DFT results

According to DFT-r2SCAN, EuHg in Pm-3m, #221 has a longitudinal sound velocity v$_l$ (polycrystalline) of 2.596 km s⁻¹, a S-wave velocity of the polycrystalline material of 1.436 km s⁻¹ and a Debye temperature from elastic constants of 155.3 K.

According to MACE-MPA-0 (machine-learned potential), As$_2$Ir$_2$O$_7$ in Fd-3m, #227 has a longitudinal sound velocity v$_l$ (polycrystalline) of 5.639 km s⁻¹, a S-wave velocity of the polycrystalline material of 2.963 km s⁻¹ and a Debye temperature from elastic constants of 439.4 K.

According to PET-OMat-S (machine-learned potential), spinel tricobalt tetraselenide in Fd-3m, #227 has a longitudinal sound velocity v$_l$ (polycrystalline) of 4.673 km s⁻¹, a S-wave velocity of the polycrystalline material of 2.314 km s⁻¹ and a Debye temperature from elastic constants of 300.5 K.

According to SevenNet-0 (machine-learned potential), VMo$_3$ in Fm-3m, #225 has a longitudinal sound velocity v$_l$ (polycrystalline) of 5.578 km s⁻¹, a S-wave velocity of the polycrystalline material of 1.560 km s⁻¹ and a Debye temperature from elastic constants of 213.7 K.